HSE06 ΔSCF on r²SCAN+rVV10 geometries predicts that a surface Si atom (bonded to 3 Si, and to Cl of the adsorbate; 1.5 Å below the adsorbate-free surface's top heavy atom) beside reacted HfCl4 (split into Cl3FHf (with F from the slab, on F) and Cl (on Si)) on Si(100)-(2×1), with one F on each dimer atom (coverage 0.85 per nm²) (remark: its lab check passed, but had no case like this; other products may be lower) has a Si 2p3/2 binding energy (referenced to the vacuum level of the adsorbate-free surface, calibrated to one measured line) of 106.53 eV and a Si 2p3/2 binding energy shift relative to the substrate peak of 0.81 eV.